Within rev-vdW-DF2, CH3/IrSi(011) (b < a < c setting, Si-terminated) with 5.1 F/nm² preadsorbed (in-plane cell area 1.57 nm²) is found to have a shortest bond from adsorbate C to surface Ir of 2.18 Å and a longest C-H bond length within the adsorbate of 1.10 Å. Within rev-vdW-DF2, CHC adsorbed on Ir(100) is found to have a shortest bond from adsorbate C to surface Ir of 1.99 Å, a C-C bond length within the adsorbate of 1.41 Å and a C-H bond length within the adsorbate of 1.09 Å.